Calculated properties

According to GGA-PBE, MoIr in R-3m has a mass density of 15.89 g cm⁻³, a mean nearest-neighbour (NN) spacing of 2.760 Å, an a-axis length of 2.760 Å, a unit cell dimension c of 13.70 Å and an average of the 12 shortest interatomic distances from the Ir site of 2.772 Å.